Computed values

## otherwise H-covered Si(001)-2×1, reaction F* + H* → HF(g) (recombinative desorption) at the two atoms of one dimer (Si-F and Si-H), 2.36 nm² cell
HSE06-D3(BJ)//r²SCAN+rVV10 results
remark: not checked against measurements
E(separated products) − E(initial state): 3.06 eV
reaction energy (to the adsorbed products, before desorption): 2.77 eV
volatile by-product desorption energy: 0.29 eV

## amorphous In-Ga-Zn-O (In:Ga:Zn = 2:2:1), O atom (bonded to 3 In and 1 Zn at 2.08 to 2.47 Å), pristine structure from quench run 6
r²SCAN with semicore states results
remark: such values missed their lab check; a learned potential made the glass
¹⁷O quadrupole coupling constant (C_Q): 4.10 MHz

## isolated neutral N–Ta atom pair, lowest state found, referenced to the free atoms
scalar-relativistic CCSD(T) results
remark: not checked against measurements; lacks spin-orbit coupling, which matters here
interatomic potential at 1.4 Å: -2.909 eV
interatomic potential at 1.5 Å: -5.287 eV

## Pt (space group #225), lithium replacing platinum at the intrinsic stacking fault on the (111) plane
DFT (r2SCAN) results
Bader charge of Li at the site nearest the fault plane: 0.87 e
nearest-neighbor distance of Li on the site nearest the fault plane: 2.745 Å
Q_Bader(Li), far from the fault: 0.87 e
nearest-neighbor distance of Li far from the fault: 2.731 Å
relaxation volume far from the fault: -3.8 Å^3

## W (110), bare, reaction SiH(NMe2)3 → SiH(NMe2)2* + NMe2* (SiH(NMe2)3 = tris(dimethylamino)silane), A = 1.13 nm² per cell
r²SCAN+rVV10 results
q_Bader of the reacting W atom at the transition state: 0.36 e
q_Bader of the reacting Si atom at the transition state: 2.04 e
q_Bader of the reacting N atom at the transition state: -1.25 e

## diamond-cubic Ge (space group Fd-3m), N on Ge's site, net spin 0 μB at charge +1 and 1 μB at charge 0
HISS results
remark: such barriers missed their lab check, and real ones can be far lower
Marcus barrier for electron capture in charge state +1: 1.75 eV
classical barrier for hole capture at charge state 0 (configuration-coordinate diagram): 1.75 eV
E_b (Marcus), hole capture, q = 0: 1.99 eV

## alpha-quartz SiO2, point defect B_Si, net magnetization 2 μB (q = +1), 1 μB (q = 0), metastable geometry for q = 0
HISS results
remark: the same atoms are lower as another defect; such values missed their lab check
effective phonon frequency ħΩ for charge state +1 in the +1/0 configuration coordinate diagram: 43 meV
structural relaxation energy of the q = 0 state from the atomic positions of the q = +1 state: 2.02 eV
S (q = 0, from the q = +1 geometry): 49
effective phonon frequency ħΩ for charge state 0 in the +1/0 configuration coordinate diagram: 36 meV
emission FWHM at 0 K for electron capture in charge state +1: 0.62 eV

## amorphous In-Ga-Zn-O (In:Ga:Zn = 2:1:1), O atom (bonded to 2 In and 1 Zn; 3.75 Å from the defect) at an O vacancy (charge 0; the missing O was bonded to 2 In and 2 Zn; nearest metals Zn at 1.6 Å, Zn at 1.9 Å, In at 2.1 Å, In at 2.5 Å and Ga at 3.4 Å)
DFT (r2SCAN) results
remark: such values missed their lab check; a learned potential made the glass
¹⁷O quadrupole coupling constant (C_Q): 1.92 MHz
asymmetry parameter η of the electric field gradient tensor: 0.59